DFT results

monoclinic lithium zinc orthosilicate (No. 7), gap: G0W0, wavelength: 589, thickness: 500 by an independent-particle absorption spectrum (r²SCAN, shifted to G0W0's gap) → computed optical absorption edge minus bandgap 0.40 eV, index of refraction n for 589 nm light 1.61, birefringence Δn at 589 nm 0.010
cubic Ca3Al2Si3O12 (No. 230), gap: HSE06, wavelength: 589, thickness: 500 by an independent-particle absorption spectrum (r²SCAN+rVV10, shifted to HSE06's gap) → computed optical absorption edge minus bandgap 0.53 eV, index of refraction n for 589 nm light 1.72, birefringence Δn at 589 nm 0.000; vs experiment: refractive index 1.74 (grossular garnet, at 589 nm, approximate)
cubic double perovskite strontium aluminum niobate, gap: HSE06, wavelength: 589, thickness: 500 by an independent-particle absorption spectrum (r²SCAN, shifted to HSE06's gap) → computed optical absorption edge minus bandgap 0.23 eV, index of refraction n for 589 nm light 2.09, birefringence Δn at 589 nm 0.000
orthorhombic cadmium(II) sulfate (No. 63), gap: HSE06, wavelength: 589, thickness: 500 by an independent-particle absorption spectrum (r²SCAN, shifted to HSE06's gap) → computed optical absorption edge minus bandgap 1.32 eV, variation of the optical absorption onset with polarisation 0.35 eV, α at λ = 589 nm 0.00 per μm, theoretical maximum solar cell efficiency for a film 500 nm thick 0.0 %, index of refraction n for 589 nm light 1.72, birefringence Δn at 589 nm 0.017